Q: What does r2SCAN+rVV10 give for an atomically thin sheet of SeTe2?
A: The computed direct band gap is 1.226 eV.

Q: What does DFT (LDA) give for ordered Hf0.5Ti0.5Br3 in P-31m, No. 162?
A: The near-Fermi-level density of states (DOS, window half-width ≈ 0.4 eV) is 0.525 states/eV per atom.

Task: estimate the AM05 result for ordered Nb3Te0.5S0.5 in Pm-3, No. 200 (1 + 1 superlattice).
Answer: volume per atom 17 Å3/atom

Q: What does DFT-HSE06 give for AgCuS4Sc2 in P2221, No. 17 (2 + 2 superlattice)?
A: The mean bond length at the Ag site for 4-fold coordination is 2.556 Å.

Q: What does DFT-PBEsol give for AuCsS2 in P4/mbm, No. 127?
A: The computed energy gap is 1.0 eV.

Q: What does MS-PBEl give for TiAl2 in Cmmm?
A: The near-Fermi-level density of states (DOS, window half-width ≈ 0.4 eV) is 0.455 states/eV per atom.

Q: What does DFT-r2SCAN give for CuPN2 in I-42d?
A: The directionally averaged hole effective mass (harmonic mean) is 2.059 m₀.

Task: estimate the DFT-PBEsol result for TaCoIr in Pmmm (1 + 1 superlattice).
Answer: E_f -0.5 eV atom⁻¹

Q: What does DFT-HSE06 give for GePt2SiSr in P4/nmm, No. 129 (remark: doubtful: it includes the strain energy of another functional's geometry)?
A: The E_f is -0.9 eV atom⁻¹.

Task: estimate the MACE-MPA-0 (machine-learned potential) result for Co4MnNb in F-43m, No. 216 (1 + 1 superlattice).
Answer: bulk modulus B 167 GPa

Q: What does LAK give for HfNbSe2Te2 in P3m1, No. 156?
A: The near-Fermi-level density of states (DOS, window half-width ≈ 0.4 eV) is 0.415 states/eV per atom.

Q: What does SevenNet-0 (machine-learned potential) give for Sn6TeSe in Pmmm (1 + 1 superlattice)?
A: The bulk modulus B is 39 GPa.

Q: What does PET-OMat-S (machine-learned potential) give for TiV2Mo in Immm?
A: The VRH shear modulus G is 39.55 GPa, the Young's modulus (Voigt–Reuss–Hill average) is 109.6 GPa, the νH is 0.386, the speed of sound (longitudinal, polycrystalline) is 5.567 km s⁻¹, the shear sound speed (polycrystalline) is 2.400 km s⁻¹ and the Debye temperature from elastic constants is 328.4 K.

Q: What does vdW-DF-cx give for Nb5RuGe2 in P-4m2?
A: The near-Fermi-level density of states (DOS, window half-width ≈ 0.4 eV) is 0.547 states/eV per atom.

Q: What does SevenNet-l3i5 (machine-learned potential) give for ScRuGa in Imma?
A: The volume per atom is 17 Å3/atom.

Q: What does DFT-PBEsol give for NbNi3Ta in P4mm, No. 99 (1 + 1 superlattice)?
A: The computed energy gap is 0.0 eV.